Relaxed structures from a DFT study of interstitial N at the 1/2⟨111⟩ screw dislocation in Nb (Im-3m)

They can include metastable forms and reference structures, such as a clean host or a free molecule. Learned potentials proposed many of the starting structures, and made any amorphous part.

The defect in the dipole's cell (NNb405), relaxed in PBEsol with the first 213 atoms held:
406
Lattice="20.0833 -20.8592 1.4861 20.0833 20.8592 -1.4861 0 0 8.5031" pbc="T T T"
Nb 20.99 17.399 -1.175
Nb 11.526 10.426 -0.655
Nb 15.645 8.146 -0.403
Nb 15.648 12.7 -0.422
Nb 19.703 15.042 -0.294
Nb 15.62 3.591 -0.241
Nb 6.013 5.881 -0.106
Nb 19.572 19.676 -0.13
Nb 15.473 -1.025 0.122
Nb 10.142 3.651 0.221
Nb 10.147 8.156 0.206
Nb 4.822 -1.022 0.353
Nb 14.277 5.873 0.534
Nb 14.278 10.423 0.451
Nb 11.457 -8.085 0.644
Nb 11.462 -3.385 0.558
Nb 18.365 12.718 0.604
Nb 22.359 15.099 0.624
Nb 8.775 1.329 0.714
Nb 4.669 3.598 0.686
Nb 18.322 17.317 0.713
Nb 7.535 -5.726 0.917
Nb 14.212 1.311 0.86
Nb 8.76 5.883 1.038
Nb 18.024 -5.757 1.225
Nb 3.562 -3.392 1.203
Nb 7.447 -1.036 1.178
Nb 18.022 -15.104 1.255
Nb 22.016 -12.722 1.275
Nb 18.009 -10.43 1.293
Nb 22.019 -8.134 1.258
Nb 14.088 -3.372 1.294
Nb 12.903 8.155 1.34
Nb 12.908 12.694 1.323
Nb 26.103 -10.428 1.428
Nb 14.072 -8.076 1.438
Nb 3.401 1.272 1.47
Nb 12.898 3.611 1.486
Nb 17.011 10.423 1.508
Nb 24.991 15.132 1.475
Nb 21.047 12.747 1.558
Nb 17.01 14.989 1.551
Nb 10.148 -5.739 1.67
Nb 10.145 -1.034 1.655
Nb 20.99 17.399 1.659
Nb 7.389 3.617 1.793
Nb 20.809 -19.681 2.008
Nb 6.207 -3.37 2.03
Nb 16.736 -3.391 2.119
Nb 12.847 -1.041 2.131
Nb 20.678 -15.047 2.173
Nb 20.67 -10.429 2.211
Nb 11.53 5.879 2.225
Nb 11.526 10.426 2.18
Nb 16.691 -12.777 2.273
Nb 24.733 -12.705 2.3
Nb 16.692 -8.084 2.259
Nb 2.158 -1.094 2.29
Nb 12.761 -5.727 2.421
Nb 38.224 1.089 2.424
Nb 6.077 1.315 2.434
Nb 15.645 8.146 2.431
Nb 15.648 12.7 2.413
Nb 28.855 -10.43 2.534
Nb 19.703 15.042 2.541
Nb 11.511 1.324 2.578
Nb 15.62 3.591 2.593
Nb 6.013 5.881 2.729
Nb 19.572 19.676 2.705
Nb 8.831 -3.384 2.768
Nb 15.473 -1.025 2.956
Nb 10.147 8.156 3.04
Nb 19.392 -17.403 3.054
Nb 19.336 -8.107 3.14
Nb 10.142 3.651 3.055
Nb 23.371 -14.994 3.162
Nb 19.334 -12.752 3.156
Nb 23.37 -10.428 3.205
Nb 15.388 -5.726 3.211
Nb 4.822 -1.022 3.187
Nb 15.38 -10.431 3.275
Nb 14.278 10.423 3.285
Nb 27.473 -12.699 3.39
Nb 11.462 -3.385 3.392
Nb 14.277 5.873 3.369
Nb 18.365 12.718 3.439
Nb 11.457 -8.085 3.478
Nb 8.775 1.329 3.548
Nb 4.669 3.598 3.52
Nb 22.359 15.099 3.459
Nb 18.322 17.317 3.547
Nb 14.212 1.311 3.694
Nb 7.535 -5.726 3.752
Nb 8.76 5.883 3.872
Nb 22.059 -17.322 4
Nb 3.562 -3.392 4.038
Nb 7.447 -1.036 4.012
Nb 18.022 -15.104 4.089
Nb 22.016 -12.722 4.109
Nb 18.009 -10.43 4.128
Nb 22.019 -8.134 4.092
Nb 18.024 -5.757 4.059
Nb 14.088 -3.372 4.128
Nb 12.903 8.155 4.175
Nb 12.908 12.694 4.157
Nb 26.103 -10.428 4.262
Nb 14.072 -8.076 4.272
Nb 3.401 1.272 4.305
Nb 12.898 3.611 4.321
Nb 17.011 10.423 4.342
Nb 24.991 15.132 4.309
Nb 21.047 12.747 4.392
Nb 17.01 14.989 4.386
Nb 10.148 -5.739 4.504
Nb 10.145 -1.034 4.489
Nb 20.99 17.399 4.494
Nb 7.389 3.617 4.627
Nb 20.809 -19.681 4.843
Nb 6.207 -3.37 4.864
Nb 20.678 -15.047 5.007
Nb 20.67 -10.429 5.046
Nb 16.736 -3.391 4.953
Nb 12.847 -1.041 4.966
Nb 11.526 10.426 5.014
Nb 16.691 -12.777 5.107
Nb 24.733 -12.705 5.135
Nb 16.692 -8.084 5.093
Nb 2.158 -1.094 5.124
Nb 11.53 5.879 5.059
Nb 15.648 12.7 5.247
Nb 12.761 -5.727 5.255
Nb 38.224 1.089 5.258
Nb 6.077 1.315 5.268
Nb 15.645 8.146 5.265
Nb 28.855 -10.43 5.368
Nb 11.511 1.324 5.412
Nb 15.62 3.591 5.428
Nb 19.703 15.042 5.375
Nb 19.572 19.676 5.539
Nb 8.831 -3.384 5.602
Nb 6.013 5.881 5.563
Nb 15.473 -1.025 5.79
Nb 19.392 -17.404 5.888
Nb 10.142 3.651 5.89
Nb 10.147 8.156 5.874
Nb 23.371 -14.994 5.996
Nb 19.334 -12.752 5.99
Nb 23.37 -10.427 6.039
Nb 19.336 -8.107 5.975
Nb 15.388 -5.726 6.045
Nb 4.822 -1.022 6.022
Nb 15.38 -10.431 6.11
Nb 14.278 10.423 6.12
Nb 27.473 -12.699 6.225
Nb 11.462 -3.385 6.226
Nb 14.277 5.873 6.203
Nb 11.457 -8.085 6.313
Nb 18.365 12.718 6.273
Nb 22.359 15.099 6.293
Nb 8.775 1.329 6.382
Nb 4.669 3.598 6.355
Nb 18.322 17.317 6.382
Nb 14.212 1.311 6.529
Nb 7.535 -5.726 6.586
Nb 8.76 5.883 6.706
Nb 22.059 -17.322 6.834
Nb 7.447 -1.036 6.847
Nb 18.022 -15.104 6.923
Nb 22.016 -12.722 6.943
Nb 22.019 -8.134 6.926
Nb 18.024 -5.757 6.894
Nb 3.562 -3.392 6.872
Nb 18.009 -10.43 6.962
Nb 14.088 -3.372 6.962
Nb 12.903 8.155 7.009
Nb 12.908 12.694 6.991
Nb 26.103 -10.428 7.097
Nb 14.072 -8.075 7.106
Nb 3.401 1.272 7.139
Nb 24.991 15.132 7.143
Nb 12.898 3.611 7.155
Nb 17.011 10.423 7.177
Nb 21.047 12.747 7.226
Nb 17.01 14.989 7.22
Nb 10.148 -5.739 7.339
Nb 10.145 -1.034 7.324
Nb 7.389 3.617 7.461
Nb 20.809 -19.681 7.677
Nb 6.207 -3.37 7.699
Nb 20.678 -15.047 7.841
Nb 16.736 -3.391 7.787
Nb 12.847 -1.041 7.8
Nb 16.691 -12.777 7.942
Nb 20.67 -10.429 7.88
Nb 16.692 -8.084 7.927
Nb 11.53 5.879 7.894
Nb 24.733 -12.705 7.969
Nb 2.158 -1.094 7.958
Nb 12.761 -5.727 8.089
Nb 38.224 1.089 8.092
Nb 6.077 1.315 8.103
Nb 28.855 -10.43 8.202
Nb 11.511 1.324 8.247
Nb 8.831 -3.384 8.437
Nb 19.392 -17.403 8.723
Nb 23.371 -14.994 8.831
Nb 19.334 -12.752 8.824
Nb 19.336 -8.107 8.809
Nb 15.38 -10.431 8.944
Nb 23.37 -10.427 8.874
Nb 15.388 -5.726 8.88
Nb 27.473 -12.699 9.059
Nb 22.059 -17.322 9.669
Nb 27.627 10.438 -0.593
Nb 23.672 8.114 -0.382
Nb 23.692 12.78 -0.395
Nb 19.706 10.43 -0.334
Nb 23.595 3.421 -0.186
Nb 19.677 5.811 -0.245
Nb 19.556 1.169 -0.033
Nb 30.21 5.714 0.129
Nb 23.477 -1.253 0.169
Nb 36.995 -1.273 0.384
Nb 27.696 0.864 0.373
Nb 26.314 8.101 0.439
Nb 26.316 12.79 0.427
Nb 32.943 0.989 0.478
Nb 27.498 -3.618 0.556
Nb 26.259 3.394 0.605
Nb 36.828 3.385 0.636
Nb 18.355 8.132 0.626
Nb 22.369 10.439 0.583
Nb 22.323 5.773 0.673
Nb 18.304 3.527 0.781
Nb 31.623 -5.898 0.878
Nb 22.245 1.082 0.912
Nb 32.831 5.703 0.887
Nb 18.131 -1.099 1.033
Nb 31.641 -1.347 1.065
Nb 35.719 -3.607 1.173
Nb 22.063 -3.528 1.175
Nb 28.929 8.074 1.22
Nb 26.177 -1.347 1.304
Nb 28.914 3.381 1.326
Nb 14.066 -12.803 1.425
Nb 26.113 -5.877 1.418
Nb 35.576 1.011 1.442
Nb 25.008 10.446 1.433
Nb 24.954 5.783 1.52
Nb 16.997 5.857 1.596
Nb 21.028 8.117 1.576
Nb 10.158 -10.436 1.67
Nb 30.237 -8.165 1.698
Nb 20.973 3.445 1.732
Nb 31.592 3.376 1.749
Nb 30.27 -3.63 1.766
Nb 16.887 1.264 1.832
Nb 24.897 1.024 1.895
Nb 34.366 -5.893 1.99
Nb 20.796 -1.188 1.985
Nb 31.536 8.066 1.98
Nb 20.688 -5.811 2.156
Nb 24.763 -3.575 2.232
Nb 34.325 -1.332 2.194
Nb 30.288 0.988 2.24
Nb 27.628 10.439 2.241
Nb 24.737 -8.145 2.305
Nb 27.58 5.733 2.302
Nb 23.691 12.782 2.438
Nb 12.765 -10.443 2.463
Nb 23.678 8.11 2.455
Nb 19.706 10.432 2.498
Nb 28.867 -5.898 2.564
Nb 28.904 -1.392 2.565
Nb 34.188 3.338 2.572
Nb 23.619 3.403 2.629
Nb 19.684 5.811 2.589
Nb 8.846 -8.081 2.707
Nb 19.559 1.168 2.8
Nb 33.008 -3.623 2.929
Nb 19.388 -3.464 3.03
Nb 23.466 -1.264 3.003
Nb 30.217 5.728 2.972
Nb 27.576 0.968 3.101
Nb 15.387 -15.149 3.197
Nb 23.386 -5.848 3.168
Nb 36.995 -1.273 3.219
Nb 32.927 0.99 3.316
Nb 26.313 8.104 3.266
Nb 26.315 12.791 3.262
Nb 27.482 -8.16 3.405
Nb 27.496 -3.616 3.385
Nb 26.213 3.405 3.443
Nb 22.37 10.44 3.414
Nb 36.827 3.385 3.471
Nb 22.32 5.777 3.498
Nb 18.355 8.134 3.459
Nb 18.305 3.528 3.612
Nb 31.626 -5.901 3.713
Nb 32.832 5.7 3.723
Nb 22.221 1.08 3.752
Nb 31.64 -1.34 3.895
Nb 18.13 -1.099 3.867
Nb 35.719 -3.607 4.007
Nb 22.059 -3.533 4.01
Nb 26.169 -1.328 4.123
Nb 28.866 3.366 4.136
Nb 28.923 8.08 4.055
Nb 14.067 -12.8 4.263
Nb 26.113 -5.881 4.252
Nb 35.57 1.012 4.276
Nb 24.947 5.781 4.338
Nb 25.005 10.452 4.267
Nb 16.996 5.857 4.429
Nb 21.024 8.122 4.408
Nb 10.157 -10.438 4.505
Nb 30.238 -8.166 4.533
Nb 30.27 -3.629 4.592
Nb 31.574 3.366 4.585
Nb 20.953 3.454 4.565
Nb 24.859 1.03 4.711
Nb 16.883 1.265 4.666
Nb 34.365 -5.892 4.824
Nb 20.793 -1.19 4.826
Nb 31.531 8.06 4.814
Nb 20.689 -5.808 4.993
Nb 34.329 -1.329 5.026
Nb 24.738 -8.143 5.139
Nb 24.759 -3.57 5.065
Nb 30.246 0.983 5.063
Nb 27.588 5.767 5.125
Nb 27.623 10.437 5.077
Nb 12.764 -10.443 5.299
Nb 23.665 8.124 5.285
Nb 19.705 10.432 5.334
Nb 23.691 12.781 5.273
Nb 28.866 -5.897 5.396
Nb 28.919 -1.44 5.379
Nb 34.178 3.334 5.408
Nb 19.677 5.815 5.423
Nb 8.847 -8.081 5.542
Nb 23.539 3.418 5.456
Nb 19.551 1.167 5.634
Nb 33.009 -3.619 5.764
Nb 23.473 -1.239 5.848
Nb 30.201 5.705 5.811
Nb 19.388 -3.462 5.866
Nb 27.541 0.92 5.897
Nb 15.381 -15.151 6.033
Nb 23.387 -5.846 6.003
Nb 36.997 -1.273 6.052
Nb 32.925 0.988 6.147
Nb 26.303 8.1 6.107
Nb 26.315 12.791 6.096
Nb 27.483 -8.158 6.239
Nb 27.498 -3.621 6.223
Nb 26.095 3.553 6.158
Nb 36.828 3.385 6.305
Nb 22.314 5.783 6.341
Nb 18.352 8.134 6.294
Nb 22.369 10.439 6.252
Nb 31.625 -5.903 6.547
Nb 18.302 3.528 6.451
Nb 22.204 1.089 6.595
Nb 32.823 5.695 6.556
Nb 31.645 -1.341 6.724
Nb 18.128 -1.097 6.703
Nb 35.72 -3.606 6.843
Nb 22.063 -3.521 6.846
Nb 28.925 8.077 6.89
Nb 26.172 -1.342 6.954
Nb 28.759 3.326 7.016
Nb 14.066 -12.802 7.096
Nb 26.113 -5.878 7.086
Nb 35.574 1.012 7.109
Nb 25.008 10.449 7.102
Nb 24.931 5.803 7.201
Nb 21.022 8.117 7.244
Nb 10.156 -10.436 7.34
Nb 16.995 5.857 7.264
Nb 30.238 -8.166 7.367
Nb 30.271 -3.629 7.434
Nb 31.561 3.373 7.413
Nb 20.954 3.453 7.405
Nb 16.88 1.265 7.501
N 26.882 2.166 7.484
Nb 24.958 1.088 7.558
Nb 31.53 8.059 7.647
Nb 34.366 -5.893 7.657
Nb 20.791 -1.184 7.658
Nb 20.689 -5.809 7.826
Nb 24.765 -3.566 7.899
Nb 34.33 -1.33 7.861
Nb 30.31 0.997 7.901
Nb 24.738 -8.144 7.975
Nb 27.581 5.759 7.983
Nb 12.765 -10.444 8.131
Nb 28.865 -5.897 8.232
Nb 28.937 -1.436 8.215
Nb 34.181 3.336 8.239
Nb 8.846 -8.082 8.375
Nb 33.009 -3.621 8.6
Nb 19.389 -3.463 8.698
Nb 23.386 -5.846 8.835
Nb 15.383 -15.154 8.867
Nb 27.482 -8.158 9.074

The defect in the dipole's cell (NNb405), relaxed in PBEsol with the first 213 atoms held:
406
Lattice="20.0833 -20.8592 1.4861 20.0833 20.8592 -1.4861 0 0 8.5031" pbc="T T T"
Nb 20.99 17.399 -1.175
Nb 15.645 8.146 -0.403
Nb 23.69 12.772 -0.394
Nb 19.699 5.807 -0.261
Nb 19.711 10.424 -0.332
Nb 19.703 15.042 -0.294
Nb 15.62 3.591 -0.241
Nb 6.013 5.881 -0.106
Nb 15.473 -1.025 0.122
Nb 10.142 3.651 0.221
Nb 10.147 8.156 0.206
Nb 4.822 -1.022 0.353
Nb 26.31 12.783 0.428
Nb 14.277 5.873 0.534
Nb 14.278 10.423 0.451
Nb 11.457 -8.085 0.644
Nb 11.462 -3.385 0.558
Nb 18.362 8.129 0.621
Nb 22.372 10.425 0.586
Nb 18.365 12.718 0.604
Nb 22.359 15.099 0.624
Nb 8.775 1.329 0.714
Nb 4.669 3.598 0.686
Nb 18.316 3.533 0.764
Nb 7.535 -5.726 0.917
Nb 14.212 1.311 0.86
Nb 18.139 -1.093 1.017
Nb 8.76 5.883 1.038
Nb 18.024 -5.757 1.225
Nb 3.562 -3.392 1.203
Nb 7.447 -1.036 1.178
Nb 22.016 -12.722 1.275
Nb 18.009 -10.43 1.293
Nb 14.088 -3.372 1.294
Nb 12.903 8.155 1.34
Nb 14.072 -8.076 1.438
Nb 25.001 10.426 1.438
Nb 3.401 1.272 1.47
Nb 12.898 3.611 1.486
Nb 17.011 10.423 1.508
Nb 24.991 15.132 1.475
Nb 17.003 5.857 1.586
Nb 21.045 8.102 1.573
Nb 21.047 12.747 1.558
Nb 10.148 -5.739 1.67
Nb 10.145 -1.034 1.655
Nb 20.99 17.399 1.659
Nb 16.892 1.268 1.823
Nb 7.389 3.617 1.793
Nb 20.809 -19.681 2.008
Nb 6.207 -3.37 2.03
Nb 16.736 -3.391 2.119
Nb 12.847 -1.041 2.131
Nb 20.678 -15.047 2.173
Nb 20.67 -10.429 2.211
Nb 11.53 5.879 2.225
Nb 24.733 -12.705 2.3
Nb 16.692 -8.084 2.259
Nb 2.158 -1.094 2.29
Nb 12.761 -5.727 2.421
Nb 6.077 1.315 2.434
Nb 15.645 8.146 2.431
Nb 23.69 12.772 2.44
Nb 19.711 10.424 2.502
Nb 19.703 15.042 2.541
Nb 11.511 1.324 2.578
Nb 15.62 3.591 2.593
Nb 19.699 5.807 2.573
Nb 8.84 -8.084 2.707
Nb 6.013 5.881 2.729
Nb 8.831 -3.384 2.768
Nb 15.473 -1.025 2.956
Nb 10.147 8.156 3.04
Nb 19.336 -8.107 3.14
Nb 10.142 3.651 3.055
Nb 23.371 -14.994 3.162
Nb 19.334 -12.752 3.156
Nb 23.37 -10.428 3.205
Nb 15.388 -5.726 3.211
Nb 4.822 -1.022 3.187
Nb 15.38 -10.431 3.275
Nb 14.278 10.423 3.285
Nb 26.31 12.783 3.262
Nb 27.473 -12.699 3.39
Nb 11.462 -3.385 3.392
Nb 14.277 5.873 3.369
Nb 22.372 10.425 3.42
Nb 18.365 12.718 3.439
Nb 11.457 -8.085 3.478
Nb 8.775 1.329 3.548
Nb 4.669 3.598 3.52
Nb 18.362 8.129 3.456
Nb 22.359 15.099 3.459
Nb 18.316 3.533 3.599
Nb 14.212 1.311 3.694
Nb 7.535 -5.726 3.752
Nb 18.139 -1.093 3.851
Nb 8.76 5.883 3.872
Nb 22.059 -17.322 4
Nb 3.562 -3.392 4.038
Nb 7.447 -1.036 4.012
Nb 22.016 -12.722 4.109
Nb 18.009 -10.43 4.128
Nb 18.024 -5.757 4.059
Nb 14.088 -3.372 4.128
Nb 12.903 8.155 4.175
Nb 14.072 -8.076 4.272
Nb 3.401 1.272 4.305
Nb 12.898 3.611 4.321
Nb 17.011 10.423 4.342
Nb 25.001 10.426 4.272
Nb 24.991 15.132 4.309
Nb 17.003 5.857 4.421
Nb 21.044 8.102 4.407
Nb 21.047 12.747 4.392
Nb 10.148 -5.739 4.504
Nb 10.145 -1.034 4.489
Nb 20.99 17.399 4.494
Nb 7.389 3.617 4.627
Nb 16.892 1.268 4.657
Nb 20.809 -19.681 4.843
Nb 6.207 -3.37 4.864
Nb 20.678 -15.047 5.007
Nb 20.67 -10.429 5.046
Nb 16.736 -3.391 4.953
Nb 12.847 -1.041 4.966
Nb 24.733 -12.705 5.135
Nb 16.692 -8.084 5.093
Nb 2.158 -1.094 5.124
Nb 11.53 5.879 5.059
Nb 12.761 -5.727 5.255
Nb 6.077 1.315 5.268
Nb 15.645 8.146 5.265
Nb 19.711 10.424 5.336
Nb 23.69 12.772 5.275
Nb 11.511 1.324 5.412
Nb 15.62 3.591 5.428
Nb 19.699 5.807 5.407
Nb 19.703 15.042 5.375
Nb 8.84 -8.084 5.541
Nb 8.831 -3.384 5.602
Nb 6.013 5.881 5.563
Nb 15.473 -1.025 5.79
Nb 10.142 3.651 5.89
Nb 10.147 8.156 5.874
Nb 23.371 -14.994 5.996
Nb 19.334 -12.752 5.99
Nb 23.37 -10.427 6.039
Nb 19.336 -8.107 5.975
Nb 15.388 -5.726 6.045
Nb 4.822 -1.022 6.022
Nb 15.38 -10.431 6.11
Nb 14.278 10.423 6.12
Nb 26.31 12.783 6.096
Nb 27.473 -12.699 6.225
Nb 11.462 -3.385 6.226
Nb 14.277 5.873 6.203
Nb 11.457 -8.085 6.313
Nb 18.362 8.129 6.29
Nb 22.372 10.425 6.254
Nb 18.365 12.718 6.273
Nb 22.359 15.099 6.293
Nb 8.775 1.329 6.382
Nb 18.316 3.533 6.433
Nb 4.669 3.598 6.355
Nb 14.212 1.311 6.529
Nb 7.535 -5.726 6.586
Nb 18.139 -1.093 6.686
Nb 8.76 5.883 6.706
Nb 22.059 -17.322 6.834
Nb 7.447 -1.036 6.847
Nb 22.016 -12.722 6.943
Nb 18.024 -5.757 6.894
Nb 3.562 -3.392 6.872
Nb 18.009 -10.43 6.962
Nb 14.088 -3.372 6.962
Nb 12.903 8.155 7.009
Nb 14.072 -8.075 7.106
Nb 3.401 1.272 7.139
Nb 25.001 10.426 7.107
Nb 24.991 15.132 7.143
Nb 12.898 3.611 7.155
Nb 21.045 8.102 7.242
Nb 17.011 10.423 7.177
Nb 21.047 12.747 7.226
Nb 10.148 -5.739 7.339
Nb 10.145 -1.034 7.324
Nb 17.003 5.857 7.255
Nb 16.892 1.268 7.491
Nb 7.389 3.617 7.461
Nb 20.809 -19.681 7.677
Nb 6.207 -3.37 7.699
Nb 20.678 -15.047 7.841
Nb 16.736 -3.391 7.787
Nb 12.847 -1.041 7.8
Nb 20.67 -10.429 7.88
Nb 16.692 -8.084 7.927
Nb 11.53 5.879 7.894
Nb 24.733 -12.705 7.969
Nb 2.158 -1.094 7.958
Nb 12.761 -5.727 8.089
Nb 6.077 1.315 8.103
Nb 11.511 1.324 8.247
Nb 8.84 -8.084 8.375
Nb 8.831 -3.384 8.437
Nb 23.371 -14.994 8.831
Nb 19.334 -12.752 8.824
Nb 19.336 -8.107 8.809
Nb 15.38 -10.431 8.944
Nb 23.37 -10.427 8.874
Nb 15.388 -5.726 8.88
Nb 27.473 -12.699 9.059
Nb 22.059 -17.322 9.669
Nb 11.534 10.418 -0.628
Nb 27.618 10.433 -0.614
Nb 23.686 8.085 -0.409
Nb 15.653 12.698 -0.403
Nb 34.218 3.373 -0.217
Nb 19.57 1.176 -0.071
Nb 19.571 19.673 -0.119
Nb 30.414 1.182 -0.026
Nb 30.232 5.73 0.092
Nb 28.916 -1.42 0.193
Nb 36.976 -1.273 0.429
Nb 26.301 3.375 0.397
Nb 26.305 8.087 0.393
Nb 27.488 -8.172 0.618
Nb 36.839 3.393 0.65
Nb 22.359 5.758 0.616
Nb 27.482 -3.72 0.682
Nb 32.98 1.02 0.652
Nb 18.312 17.319 0.729
Nb 22.248 1.08 0.822
Nb 32.869 5.733 0.889
Nb 31.643 -5.905 0.977
Nb 28.93 3.407 1.046
Nb 26.187 -1.318 1.147
Nb 18.031 -15.101 1.24
Nb 35.699 -3.602 1.244
Nb 22.049 -3.539 1.151
Nb 28.923 8.079 1.164
Nb 22.02 -8.131 1.273
Nb 14.071 -12.788 1.419
Nb 31.626 -1.339 1.376
Nb 24.994 5.739 1.418
Nb 12.919 12.686 1.377
Nb 26.104 -10.43 1.45
Nb 26.103 -5.885 1.473
Nb 35.575 1.023 1.518
Nb 17.009 14.99 1.575
Nb 10.148 -10.435 1.658
Nb 24.868 1.066 1.663
Nb 20.993 3.452 1.678
Nb 30.252 -8.183 1.758
Nb 31.581 3.397 1.815
Nb 30.263 -3.662 1.936
Nb 20.808 -1.194 1.95
Nb 34.379 -5.9 2.046
Nb 27.627 1.032 1.991
Nb 31.537 8.078 1.956
Nb 20.676 -5.816 2.16
Nb 24.748 -3.589 2.241
Nb 27.607 5.735 2.16
Nb 11.536 10.417 2.207
Nb 27.617 10.433 2.22
Nb 16.694 -12.774 2.262
Nb 24.733 -8.153 2.328
Nb 34.288 -1.329 2.327
Nb 38.226 1.085 2.424
Nb 23.685 8.087 2.424
Nb 15.655 12.695 2.434
Nb 12.762 -10.434 2.454
Nb 23.65 3.404 2.51
Nb 28.861 -10.439 2.571
Nb 34.211 3.366 2.624
Nb 28.883 -5.913 2.661
Nb 30.294 1.044 2.691
Nb 19.568 19.672 2.714
Nb 19.57 1.176 2.764
Nb 23.477 -1.263 2.892
Nb 30.221 5.733 2.932
Nb 19.398 -17.405 3.048
Nb 19.385 -3.463 3.015
Nb 28.883 -1.365 2.984
Nb 32.995 -3.637 3.059
Nb 15.406 -15.13 3.204
Nb 23.368 -5.853 3.178
Nb 26.283 3.399 3.235
Nb 26.302 8.085 3.228
Nb 36.968 -1.273 3.262
Nb 22.356 5.759 3.45
Nb 27.488 -8.171 3.451
Nb 27.499 -3.671 3.499
Nb 32.903 1.008 3.479
Nb 36.833 3.388 3.484
Nb 18.311 17.32 3.563
Nb 22.239 1.084 3.659
Nb 32.856 5.722 3.72
Nb 31.64 -5.909 3.811
Nb 28.936 3.382 3.869
Nb 22.052 -3.541 3.985
Nb 26.144 -1.314 3.97
Nb 28.918 8.081 4
Nb 18.029 -15.1 4.074
Nb 22.019 -8.13 4.107
Nb 35.697 -3.6 4.086
Nb 31.587 -1.339 4.191
Nb 12.919 12.689 4.212
Nb 14.07 -12.786 4.257
Nb 26.106 -10.428 4.285
Nb 26.101 -5.888 4.3
Nb 24.988 5.745 4.253
Nb 35.556 1.016 4.35
Nb 17.008 14.992 4.41
Nb 10.147 -10.435 4.492
Nb 24.853 1.077 4.495
Nb 20.988 3.453 4.514
Nb 30.251 -8.18 4.593
Nb 31.577 3.406 4.632
Nb 30.255 -3.676 4.753
Nb 20.804 -1.194 4.785
Nb 27.578 1.054 4.801
Nb 31.535 8.073 4.791
Nb 34.375 -5.894 4.88
Nb 20.676 -5.815 4.995
Nb 27.6 5.732 4.995
Nb 11.535 10.418 5.04
Nb 16.693 -12.774 5.097
Nb 24.747 -3.595 5.073
Nb 27.617 10.434 5.055
Nb 24.736 -8.15 5.163
Nb 34.265 -1.322 5.167
Nb 12.762 -10.433 5.29
Nb 38.226 1.084 5.255
Nb 23.652 3.406 5.347
Nb 23.683 8.086 5.259
Nb 15.654 12.698 5.267
Nb 28.861 -10.437 5.405
Nb 28.881 -5.913 5.491
Nb 30.251 1.047 5.522
Nb 34.21 3.365 5.451
Nb 19.573 19.673 5.548
Nb 19.569 1.176 5.598
Nb 28.771 -1.452 5.718
Nb 23.467 -1.261 5.734
Nb 19.383 -3.462 5.849
Nb 30.221 5.733 5.759
Nb 19.397 -17.406 5.881
Nb 32.983 -3.621 5.893
Nb 15.403 -15.135 6.037
Nb 23.367 -5.851 6.01
Nb 36.971 -1.27 6.096
Nb 26.293 3.387 6.08
Nb 26.302 8.087 6.064
Nb 27.489 -8.172 6.286
Nb 27.468 -3.715 6.348
Nb 32.926 1.027 6.296
Nb 36.839 3.388 6.318
Nb 22.357 5.756 6.287
Nb 18.313 17.322 6.397
Nb 22.246 1.082 6.496
Nb 31.638 -5.899 6.647
Nb 32.863 5.726 6.558
Nb 28.938 3.408 6.692
Nb 22.049 -3.54 6.821
Nb 26.143 -1.304 6.819
Nb 28.92 8.081 6.834
Nb 18.029 -15.102 6.908
Nb 22.02 -8.131 6.942
Nb 35.701 -3.595 6.916
Nb 31.524 -1.276 7.036
Nb 12.918 12.689 7.044
Nb 14.072 -12.788 7.088
Nb 26.105 -10.43 7.119
Nb 26.102 -5.887 7.133
N 29.61 -0.18 7.128
Nb 24.994 5.738 7.088
Nb 35.575 1.023 7.181
Nb 17.009 14.993 7.243
Nb 10.147 -10.436 7.327
Nb 24.895 1.071 7.334
Nb 20.993 3.449 7.348
Nb 30.251 -8.181 7.427
Nb 31.598 3.421 7.455
Nb 30.259 -3.676 7.605
Nb 20.805 -1.193 7.619
Nb 27.744 0.993 7.612
Nb 31.535 8.076 7.626
Nb 34.374 -5.888 7.713
Nb 20.675 -5.814 7.828
Nb 27.606 5.732 7.828
Nb 16.694 -12.775 7.929
Nb 24.745 -3.589 7.914
Nb 24.734 -8.155 7.997
Nb 34.302 -1.318 7.987
Nb 12.762 -10.434 8.122
Nb 38.228 1.085 8.089
Nb 28.86 -10.438 8.239
Nb 23.661 3.399 8.179
Nb 28.881 -5.919 8.327
Nb 23.482 -1.263 8.563
Nb 19.399 -17.405 8.716
Nb 32.987 -3.612 8.717
Nb 19.383 -3.462 8.683
Nb 23.367 -5.85 8.846
Nb 15.408 -15.134 8.871
